Ca$_{2}$MgPt$_{2}$ (100) [#71], 6.4 Å slab
functional: r²SCAN+rVV10+SOC
calculated band gap: 0.00 eV

TaWIr$_{6}$ [#123], V$_{\mathrm{Ir}}^{0}$ center (site 2 of 2), 32-site supercell, all Δμ = 0 relative to the elemental phases
functional: r²SCAN
defect formation energy: 2.81 eV

ZrNbO$_{4}$F [#17], Cl$_{\mathrm{O}}$ center (next to 1 Nb), 1 out of 16
functional: vdW-DF-cx
remark: doubtful: it includes the strain energy of another functional's geometry
ΔE$_{sub}$: 2.41 eV

Hf$_{4}$AlC$_{2}$Te (11$\bar{2}$0) [#187], 8.4 Å slab
functional: optB88-vdW
remark: doubtful: it includes the strain energy of another functional's geometry
surface energy per unit area: 1.92 J/m2

Y$_{2}$Cu$_{3}$Si [#69]
functional: r²SCAN+SOC
DOS near E$_{F}$ (about ±0.4 eV): 0.560 states/eV per atom

zircon-type gadolinium vanadate, Ge$_{\mathrm{O}}$ center, 1 out of 24
functional: PBEsol
net μ$_{spin}$ per cell: 44 μ_B
largest atomic spin magnetic moment: 6.883 μ_B

Ta$_{3}$B$_{4}$ [#71], In$_{\mathrm{Ta}}$ center (7-fold site), 1 out of 15
functional: HSE06
remark: doubtful: it includes the strain energy of another functional's geometry
ΔE$_{sub}$: 4.70 eV

TiAg$_{3}$Zn$_{12}$ [#123], In$_{\mathrm{Ag}}$ center (site 1 of 2), 1 out of 6
functional: SG4
DOS near E$_{F}$ (about ±0.4 eV): 0.351 states/eV per atom

Co$_{9}$B$_{2}$Ge$_{4}$ [#121], Co$_{\mathrm{i}}^{0}$ center, 30-atom supercell
functional: PBEsol
DOS near E$_{F}$ (about ±0.4 eV): 0.950 states/eV per atom
degree of spin polarisation around E$_{F}$: -30.06 %
net μ$_{spin}$ per cell: 9.396 μ_B
largest atomic spin magnetic moment: 0.933 μ_B

PtPd$_{3}$In$_{4}$ [#146], Cu$_{\mathrm{Pd}}$ center, 1 out of 12
functional: r²SCAN+rVV10
remark: doubtful: it includes the strain energy of another functional's geometry
ΔE$_{sub}$: 1.16 eV

La$_{3}$Ir$_{2}$ [#148], Hf$_{\mathrm{La}}$ center (14-fold site), 1 out of 18
functional: r²SCAN
lattice constant a: 8.927 angstrom
c-axis length: 17.29 angstrom
doped-site bond distance d$_{avg}$, averaged over the 14 nearest neighbours: 3.208 angstrom
relative variation of the volume per atom: -0.976 %

Mo$_{2}$Si [#140], V$_{\mathrm{Mo}}^{0}$ center, Si-rich limit, 24-atom supercell
functional: PBEsol
defect formation energy: 1.76 eV

AlSiTe [#166], ultrathin sheet, 2L
functional: EV93
CBM effective mass: 0.39 mₑ

YNiP$_{2}$ [#119], Te$_{\mathrm{P}}$ center, 1 out of 18
functional: r²SCAN
DOS near E$_{F}$ (about ±0.4 eV): 0.301 states/eV per atom

MgPd$_{5}$Te [#123], Pd$_{\mathrm{Te}}^{0}$ center, 28-site supercell, all Δμ = 0 relative to the elemental phases
functional: PET-MAD-S 1.6 (machine-learned potential)
defect formation energy: 2.54 eV

Au$_{9}$Sn [#12]
functional: SevenNet-l3i5 (machine-learned potential)
E$_{f}$: -0.03 eV atom⁻¹

La4GeAs2 [I-42d], In substituting for Ge, 1 in 4
functional: HISS
DOS near E$_{F}$ (about ±0.4 eV): 0.659 states/eV per atom

RbZnP (11$\bar{2}$0) [#194], 4.1 Å slab
functional: LDA
calculated band gap: 0.99 eV

LaAuSTe [#57], V$_{\mathrm{Au}}^{0}$ center, 32-site supercell, all Δμ = 0 relative to the elemental phases
functional: PBEsol
defect formation energy: 0.52 eV

copper cobaltite (CuCo$_{2}$O$_{4}$) [#227], V$_{\mathrm{Co}}^{0}$ center, 28-site supercell, all Δμ = 0 relative to the elemental phases
functional: HSE06
remark: doubtful: it includes the strain energy of another functional's geometry
defect formation energy: 6.90 eV

CdBiSb [P1], neutral Bi-on-Cd antisite (site 2 of 2), 36-atom cell, from the pure elements
functional: r²SCAN+D3(BJ)-ATM
defect formation energy: 0.17 eV

La$_{3}$FeC$_{3}$ (110) [#63], 13.4 Å slab
functional: PBEsol
vacuum work function: 2.59 eV

Sc2O2ClBr [Pmm2], sheet, 2 layers
functional: N12
hole effective mass m$_{h}$* harmonically averaged over directions: 1.222 mₑ

ZrMoO4 [I41/amd]
functional: PBEsol
calculated band gap: 0.61 eV